Computed values

GGA-PBEsol predicts that Pca2₁ ZrO2 with 6.25% Ce on the cation sites (one Zr30Ce2O64 quasi-random supercell as a single-domain (111) film, equibiaxial strain of +3%, Voigt axes set with 1 on the long axis and 3 on the polarization vector counted from the fluorite structure) (remark: not checked against measurements) has a stiffness tensor element c44 of 64 GPa, a stiffness tensor element c55 of 27 GPa and a stiffness tensor element c66 of 69 GPa.

r2SCAN+rVV10 predicts that vacancy-compensated Tb-doped Pca2₁ HfO2, Tb on 12.5% of cation sites and vacancies on 3.12% of O sites (stress-free, one Hf28Tb4O62 SQS, monodomain, 1 = long axis, 3 = polarization direction with fluorite as the nonpolar reference) (remark: not checked against measurements) has a stiffness tensor element c44 of 80 GPa, a stiffness tensor element c55 of 59 GPa and a stiffness tensor element c66 of 106 GPa.

r²SCAN gives vacancy-compensated Ca-doped Pca2₁ Hf0.5Zr0.5O2, Ca on 6.25% of cation sites and vacancies on 3.12% of O sites (one Hf15Zr15Ca2O62 quasi-random supercell as a single-domain (001) film, equibiaxial strain of +2%, Voigt axes set with 1 on the long axis and 3 on the polarization vector counted from the fluorite structure) (remark: not checked against measurements) a stiffness tensor element c44 of 77 GPa, a stiffness tensor element c55 of 52 GPa and a stiffness tensor element c66 of 83 GPa.

GGA-PBEsol gives vacancy-compensated Be-doped Pca2₁ HfO2, Be on 3.12% of cation sites and vacancies on 1.56% of O sites (one Hf31BeO63 quasi-random supercell as a single-domain (001) film, equibiaxial strain of +2%, Voigt axes set with 1 on the long axis and 3 on the polarization vector counted from the fluorite structure) (remark: not checked against measurements) a stiffness tensor element c44 of 80 GPa, a stiffness tensor element c55 of 58 GPa and a stiffness tensor element c66 of 99 GPa.

GGA-PBEsol predicts that vacancy-compensated Mg-doped Pca2₁ HfO2, Mg on 6.25% of cation sites and vacancies on 3.12% of O sites (one Hf30Mg2O62 quasi-random supercell as a single-domain (001) film, equibiaxial strain of +2%, Voigt axes set with 1 on the long axis and 3 on the polarization vector counted from the fluorite structure) (remark: not checked against measurements) has a stiffness tensor element c44 of 72 GPa, a stiffness tensor element c55 of 64 GPa and a stiffness tensor element c66 of 89 GPa.

r2SCAN+rVV10 predicts that polar orthorhombic (Pca2_1) Hf0.5Zr0.5O2, Mg on 3.12% of cation sites, compensating O vacancies on 1.56% of O sites, uncompensated O vacancies on 3.12% of O sites (stress-free, one Zr16Hf15MgO61 SQS, monodomain, 1 = long axis, 3 = polarization direction with fluorite as the nonpolar reference) (remark: not checked against measurements) has a stiffness tensor element c44 of 79 GPa, a stiffness tensor element c55 of 80 GPa and a stiffness tensor element c66 of 116 GPa.

r²SCAN predicts that vacancy-compensated Zn-doped Pca2₁ Hf0.5Zr0.5O2, Zn on 3.12% of cation sites and vacancies on 1.56% of O sites (one Zr16Hf15ZnO63 quasi-random supercell as a single-domain (001) film, equibiaxial strain of -2%, Voigt axes set with 1 on the long axis and 3 on the polarization vector counted from the fluorite structure) (remark: not checked against measurements) has a stiffness tensor element c44 of 87 GPa, a stiffness tensor element c55 of 90 GPa and a stiffness tensor element c66 of 135 GPa.

GGA-PBEsol predicts that Pca2₁ ZrO2 with an uncompensated oxygen-vacancy concentration of 3.12% of the O sublattice (Zr32O62 cell, single-domain (001) film at +2% equibiaxial strain, index 1 for the long axis and 3 for the direction of polarization with respect to fluorite) (remark: not checked against measurements) has a stiffness tensor element c44 of 77 GPa, a stiffness tensor element c55 of 72 GPa and a stiffness tensor element c66 of 101 GPa.

LDA predicts that polar orthorhombic (Pca21) Hf0.5Zr0.5O2 with La on 6.25% of the cation sites, Ce on 3.12% of the cation sites and compensating vacancies on 1.56% of the O sites (stress-free, one quasi-random Zr15Hf14La2CeO63 cell, single domain, axis 1 the long one and 3 along the polarization as counted from fluorite) (remark: not checked against measurements) has a stiffness tensor element c44 of 83 GPa, a stiffness tensor element c55 of 79 GPa and a stiffness tensor element c66 of 112 GPa.

GGA-PBEsol gives polar orthorhombic (Pca21) Hf0.5Zr0.5O2 ((101) film at -2% biaxial strain, one quasi-random Hf16Zr16O64 cell, single domain, axis 1 the long one and 3 along the polarization as counted from fluorite) (remark: not checked against measurements) a stiffness tensor element c44 of 92 GPa, a stiffness tensor element c55 of 97 GPa and a stiffness tensor element c66 of 139 GPa.

r2SCAN+rVV10 predicts that Pca2₁ HfO2 with 12.5% Ti on the cation sites (one Hf28Ti4O64 quasi-random supercell as a single-domain (111) film, equibiaxial strain of -2%, Voigt axes set with 1 on the long axis and 3 on the polarization vector counted from the fluorite structure) (remark: not checked against measurements) has a stiffness tensor element c44 of 96 GPa, a stiffness tensor element c55 of 105 GPa and a stiffness tensor element c66 of 147 GPa.

HSE predicts that polar orthorhombic (Pca21) HfO2 with Cr on 18.8% of the cation sites and compensating vacancies on 4.69% of the O sites (stress-free, one quasi-random Hf26Cr6O61 cell, single domain, axis 1 the long one and 3 along the polarization as counted from fluorite) (remark: not checked against measurements) has a stiffness tensor element c44 of 82 GPa, a stiffness tensor element c55 of 41 GPa and a stiffness tensor element c66 of 79 GPa.

GGA-PBEsol predicts that vacancy-compensated La-doped Pca2₁ Hf0.5Zr0.5O2, La on 6.25% of cation sites and vacancies on 1.56% of O sites (stress-free, one Hf15Zr15La2O63 SQS, monodomain, 1 = long axis, 3 = polarization direction with fluorite as the nonpolar reference) (remark: not checked against measurements) has a stiffness tensor element c44 of 81 GPa, a stiffness tensor element c55 of 76 GPa and a stiffness tensor element c66 of 108 GPa.

HSE gives vacancy-compensated Gd-doped Pca2₁ HfO2, Gd on 6.25% of cation sites and vacancies on 1.56% of O sites (stress-free, one Hf30Gd2O63 SQS, monodomain, 1 = long axis, 3 = polarization direction with fluorite as the nonpolar reference) (remark: not checked against measurements) a stiffness tensor element c44 of 92 GPa, a stiffness tensor element c55 of 78 GPa and a stiffness tensor element c66 of 118 GPa.

r2SCAN+rVV10 predicts that polar orthorhombic (Pca21) Hf0.5Zr0.5O2 with Y on 6.25% of the cation sites and compensating vacancies on 1.56% of the O sites ((111) film at +3% biaxial strain, one quasi-random Hf15Zr15Y2O63 cell, single domain, axis 1 the long one and 3 along the polarization as counted from fluorite) (remark: not checked against measurements) has a stiffness tensor element c44 of 73 GPa, a stiffness tensor element c55 of 30 GPa and a stiffness tensor element c66 of 76 GPa.

r²SCAN predicts that the polar orthorhombic Pca21 phase of HfO2 in which yttrium replaces 6.25% of the cations, filling consecutive cation planes normal to c one at a time, and 1.56% of the oxygen atoms are removed for charge balance (zero external stress, Hf30Y2O63 periodic cell, one domain, index 1 for the long axis and 3 for the polar axis, pointing along P relative to fluorite) (remark: not checked against measurements) has a stiffness tensor element c44 of 90 GPa, a stiffness tensor element c55 of 84 GPa and a stiffness tensor element c66 of 123 GPa.

r²SCAN gives polar orthorhombic (Pca21) Hf0.5Zr0.5O2 with Cd on 3.12% of the cation sites and compensating vacancies on 1.56% of the O sites (stress-free, one quasi-random Zr16Hf15CdO63 cell, single domain, axis 1 the long one and 3 along the polarization as counted from fluorite) (remark: not checked against measurements) a stiffness tensor element c44 of 85 GPa, a stiffness tensor element c55 of 81 GPa and a stiffness tensor element c66 of 117 GPa.

GGA-PBEsol predicts that Gd/F co-substituted polar orthorhombic Hf0.5Zr0.5O2, Gd at 3.12% of the cation sublattice and F at 1.56% of the anion sublattice (stress-free, one Zr16Hf15GdO63F SQS, monodomain, 1 = long axis, 3 = polarization direction with fluorite as the nonpolar reference) (remark: not checked against measurements) has a stiffness tensor element c44 of 84 GPa, a stiffness tensor element c55 of 85 GPa and a stiffness tensor element c66 of 122 GPa.

r2SCAN+rVV10 predicts that the polar Pca2₁ phase of ZrO2 with 3.12 cat.% Ba and 6.25 cat.% Nb (stress-free, one Zr29Nb2BaO64 SQS, monodomain, 1 = long axis, 3 = polarization direction with fluorite as the nonpolar reference) (remark: not checked against measurements) has a stiffness tensor element c44 of 82 GPa, a stiffness tensor element c55 of 83 GPa and a stiffness tensor element c66 of 116 GPa.

HSE predicts that vacancy-compensated 12.5 cation% Y-doped ZrO2 in the polar Pca21 structure (3.12% of O sites vacant, layer-by-layer dopant filling of adjoining cation planes stacked along a) (zero external stress, Zr28Y4O62 periodic cell, one domain, index 1 for the long axis and 3 for the polar axis, pointing along P relative to fluorite) (remark: not checked against measurements; the polar phase is strongly distorted) has a stiffness tensor element c44 of 62 GPa, a stiffness tensor element c55 of 56 GPa and a stiffness tensor element c66 of 87 GPa.

r2SCAN+rVV10 gives polar orthorhombic (Pca21) Hf0.5Zr0.5O2 with Y on 12.5% of the cation sites, Ti on 6.25% of the cation sites and compensating vacancies on 3.12% of the O sites (stress-free, one quasi-random Hf13Zr13Y4Ti2O62 cell, single domain, axis 1 the long one and 3 along the polarization as counted from fluorite) (remark: not checked against measurements) a stiffness tensor element c44 of 73 GPa, a stiffness tensor element c55 of 66 GPa and a stiffness tensor element c66 of 85 GPa.

GGA-PBEsol gives the polar Pca2₁ phase of Hf0.5Zr0.5O2 with 12.5 cat.% La and 12.5 cat.% Ta (stress-free, one Hf12Zr12La4Ta4O64 SQS, monodomain, 1 = long axis, 3 = polarization direction with fluorite as the nonpolar reference) (remark: not checked against measurements; the polar phase is strongly distorted) a stiffness tensor element c44 of 58 GPa, a stiffness tensor element c55 of 27 GPa and a stiffness tensor element c66 of 66 GPa.

GGA-PBEsol gives polar orthorhombic (Pca2_1) Hf0.5Zr0.5O2, Sc on 6.25% of cation sites, compensating O vacancies on 1.56% of O sites, uncompensated O vacancies on 1.56% of O sites (stress-free, one Hf15Zr15Sc2O62 SQS, monodomain, 1 = long axis, 3 = polarization direction with fluorite as the nonpolar reference) (remark: not checked against measurements) a stiffness tensor element c44 of 80 GPa, a stiffness tensor element c55 of 80 GPa and a stiffness tensor element c66 of 114 GPa.

r2SCAN+rVV10 predicts that the polar Pca2₁ phase of Hf0.5Zr0.5O2 with 12.5 cat.% Al and 6.25 cat.% W (stress-free, one Hf13Zr13Al4W2O64 SQS, monodomain, 1 = long axis, 3 = polarization direction with fluorite as the nonpolar reference) (remark: not checked against measurements) has a stiffness tensor element c44 of 70 GPa, a stiffness tensor element c55 of 42 GPa and a stiffness tensor element c66 of 91 GPa.